Simulation summary

[NiF3(OH)(H2O)2]2- in aqueous media, distorted octahedral, triplet by ωB97M-V/SMD//B3LYP-D4 with no outer waters (remark: a species may have a lower form) → Ni–F Wiberg bond index (min) 0.17, maximum Ni–F Wiberg bond index 0.22, Wiberg index for the nickel–hydroxide bond 0.23, lowest Ni–O(H2O) WBI 0.08, max Wiberg BO for Ni–aqua bonds 0.09